Calculated properties

## diamond-cubic germanium (Fd-3m), P–vacancy pair (E center), at the measured lattice, charge -1, atom: Ge with 1 P at 2.38 Å and 3 Ge at 2.45 to 2.48 Å, 2.4 Å from the defect
PBEsol ΔSCF on r2SCAN geometries results
remark: such values missed their lab check; the ground state's spin is unsure; one k-point can split like atoms by about 0.3 eV
Ge 2p binding energy shift with respect to the pristine bulk: -0.02 eV